DFT results

crystal & case & method & remark & result \\
\hline
Al$_{2}$O$_{3}$ (amorphous) & reaction Al-O + NH3 → Al-NH2 + H-O of one molecule with one Al-O bond, single representative site, initially r(Al–O) = 1.77 Å, 4 O on the attacked Al, 3 Al on the leaving O, angles to the bond 115°/118°, transition state & r2SCAN+rVV10 & a learned potential made the glass; other bonds change too; the attacked bond doesn't fully break; a higher saddle may lie on the way & interatomic distance from the attacked Al center to the leaving-group O 1.87 Å; d(Al–N) between the attacked atom and the N from the molecule 2.61 Å; N–H distance (N from the molecule, H the transferred atom) 1.80 Å; O···H distance (leaving atom to transferred atom) 0.99 Å \\
HfAl$_{2}$O$_{5}$ (amorphous) & reaction Al-O + HF → Al-F + H-O of one molecule with one Al-O bond, at one 1.88 Å bond picked for a low product, with the attacked Al bonded to 6 O, and the leaving O to 3 Al at angles of 89° and 120° to the bond, in the product & r2SCAN+rVV10 & a learned potential made the glass; other bonds change too; the molecule falls apart with no barrier & interatomic distance from the attacked Al center to the leaving-group O 4.10 Å; d(Al–F) between the attacked atom and the F from the molecule 1.79 Å; F–H distance (F from the molecule, H the transferred atom) 2.52 Å; O···H distance (leaving atom to transferred atom) 0.99 Å \\
amorphous Zr2Al2O7 & reaction Al-O + NH3 → Al-NH2 + H-O of one molecule with one Al-O bond, at one 1.78 Å bond picked as typical, with the attacked Al bonded to 5 O, and the leaving O to 2 Al and 1 Zr at angles of 95° and 136° to the bond, with the molecule beside it, before it reacts & r2SCAN+rVV10 & a learned potential made the glass; other bonds change too & interatomic distance from the attacked Al center to the leaving-group O 1.86 Å; d(Al–N) between the attacked atom and the N from the molecule 1.87 Å; N–H distance (N from the molecule, H the transferred atom) 1.03 Å; O···H distance (leaving atom to transferred atom) 2.68 Å \\